DFT results

compound & space group & case & functional & remark & result \\
\hline
the gas-phase reaction AsH2(iBu) → AsH2 + iBu & - & - & a collision-limit estimate on r2SCAN-D4//PBE0-D3(BJ) & not checked against measurements & common logarithm of an upper bound on the high-pressure-limit rate constant in s⁻¹ at 200 °C -6.7; common logarithm of an upper bound on the high-pressure-limit rate constant in s⁻¹ at 300 °C -2.2; common logarithm of an upper bound on the high-pressure-limit rate constant in s⁻¹ at 400 °C 1.0 \\
La-doped wurtzite AlN with La on 33.3% of cation sites & - & (0001) film at +2% biaxial strain, one quasi-random Al32La16N48 cell & r2SCAN+rVV10 & this method missed its lab check & k_t² 4.5 % \\
ruthenium metal (Ru) & P6_3/mmc, #194 & N atom adsorption on the (0001) surface, unreconstructed, with the A step (close-packed, with a square microfacet), on the vicinal (01-19) surface with terraces 10.5 Å wide on average, between A and B steps in turn, one N per 8.1 Å of step, with N at the step, in an hcp hollow, bonded to 1 Ru of the terrace and 2 Ru of the step's foot & DFT-PBEsol & - & z − z(unrelaxed step edge) -1.05 Å; lateral offset from the unrelaxed step edge toward the lower terrace 2.38 Å; shortest nitrogen-ruthenium distance 1.92 Å \\
copper (Cu) & Fm-3m, #225 & C_i-N_i defect pair, 108-site supercell, 4.38 Å apart, sharing no host neighbours, C beside 6 Cu, N beside 6 Cu & RPBE on rescaled r2SCAN geometries & not checked against measurements; may not be converged with the k-mesh & binding energy (positive for attraction) -0.010 eV \\
beryllium-doped ZrO2 in the polar Pca2_1 phase, Be on 3.12% of cation sites with compensating V_O on 1.56% of O sites & - & (001) film at -2% biaxial strain, one quasi-random Zr31BeO63 cell & r2SCAN+rVV10 & - & density 6.039 g/cm³; effective polar vibrational mode frequency 302 cm^-1 \\
SiO2(101) (α-cristobalite, 4.9 NH2/nm²) & - & reaction N-H* + Hf(NEtMe)4 → N-Hf(NEtMe)3* + HNEtMe (first ligand exchange), 1.63 nm² cell & HSE06-D3(BJ)//r2SCAN+rVV10 & r2SCAN+rVV10 missed its lab check on barriers; the surface is metastable, as it has a lower form & activation energy from the adsorbed state 0.62 eV; TS energy vs. separated reactants -0.41 eV; reverse barrier from the adsorbed products 0.54 eV; maximum uphill energy along the full pathway through desorption, from any state to any later one 0.62 eV \\
Os2Al3 & I4/mmm, #139 & osmium-on-aluminum antisite, the 4e Al site & PBEsol + dilute-defect thermodynamics & not checked against measurements; it's magnetic in only some functionals & low-T effective defect formation energy, E_f^eff, for the on-stoichiometry crystal 1.92 eV \\
hydroxylated α-Al2O3(0001) (15.3 bridging OH/nm²) & - & ordered monolayer of the silanetriol C4H12O3Si (O-H* + R-Si(OH)3 → O-Si(OH)2R* + H2O, R = butyl), 5.11 molecules per nm², 1 per cell & r2SCAN+rVV10 on rev-vdW-DF2 geometries & not checked against measurements; the silanes aren't cross-linked & monolayer formation energy per molecule from the uncoated substrate and the vapor (negative values favorable) -0.31 eV \\
bare Co(0001) & - & intact adsorbed Mo(CO)6, coverage 1.19 per nm² & r2SCAN on r2SCAN+rVV10 geometries & at best metastable, as a reacted form is lower & surface work function in the presence of the adsorbate 5.27 eV \\
anatase TiO2 with 1 Y for Ti and 1 interstitial H in 16 formula units & - & lowest arrangement found, stress-free, space group Pm, the ideal anatase cell's axes a ≤ b, single domain at 0 K and fixed strain & DFT (LDA) & the same calculation in r2SCAN+rVV10 missed its lab check; the cell is polar, so this may be a frozen ferroelectric's response; its symmetry isn't settled & dielectric constant along a between fields of ±1 MV/cm 52.1; ΔP_a at E = 1 MV/cm 4.53 μC/cm2; energy storage density at 1 MV/cm along the a axis 2.12 J/cm³ \\
12.5 cat.% Ge-doped tetragonal ZrO2 (P42/nmc), dopants filling adjacent cation planes in turn normal to the polar-phase c axis & - & stress-free, Zr28Ge4O64 cell & DFT (LDA) & not checked against measurements & calculated energy gap (counting any defect levels) 3.98 eV \\
4H-silicon carbide & - & interstitial fluorine complexed with interstitial oxygen, 4H polytype, charge -1, on the C site with 4 Si at 1.88 to 1.90 Å, atom: O with 1 C at 1.43 Å and 2 Si at 1.63 to 1.91 Å, part of the defect & HSE06 ΔSCF on r2SCAN geometries & such values missed their lab check & O 1s BE shift referenced to the oxygen-on-carbon defect with charge +2 -2.69 eV \\
an isolated pair of neutral Rb and In atoms & - & lowest electronic state found, relative to the separate atoms & scalar-relativistic r2SCAN & not checked against measurements & potential energy of interaction with the atoms 2.2 Å apart 2.884 eV; potential energy of interaction with the atoms 2.4 Å apart 1.282 eV; potential energy of interaction with the atoms 2.6 Å apart 0.422 eV; potential energy of interaction with the atoms 2.8 Å apart -0.019 eV; potential energy of interaction with the atoms 3 Å apart -0.309 eV \\
abstraction reaction AlF3 + CH3 → AlF2 + CH3F in the gas phase & - & - & PW6B95-D3(BJ)//ωB97X-D3(BJ) & the same calculation in ωB97M-V missed its lab check on activation energies & enthalpy of activation at 298 K (doublet pathway, from separated reactants) 176.9 kJ mol⁻¹ \\
Si(111)–SiO2 interface model 2 & - & Si atom (bonded to 1 O at 1.66 Å and 3 Si at 2.35 to 2.38 Å; 0.9 Å into the Si from the interface) in a stack & PBEsol ΔSCF on HSE06 geometries & atoms' shifts narrowly missed their lab check; one small model of the interface; the frozen core made Si's shifts 12% too large in test molecules & Si 2p chemical shift from the average binding energy in the bulk-like region of the elemental Si 0.83 eV; initial-state contribution to the Si 2p core-level shift relative to the mean line inside the Si 0.50 eV; electronic relaxation contribution to the Si 2p BE shift from the average over interior atoms of the silicon layer 0.33 eV \\
the first transition state in the aqueous cleavage of the Si-O bond of Si(SiH3)3-OH (a cluster model of silicon) by HF2⁻ & - & 3 further explicit waters, etchant at 1 mol/L, associative path; at this point: Si-F forms and 2 H transfers & B3LYP-D4/C-PCM & - & Si(central)–O(leaving) bond length 1.696 Å; magnitude of the imaginary vibrational frequency 95 cm^-1; length of the forming Si–F bond 2.188 Å; angle between the forming bond and the leaving-group bond 84 degrees \\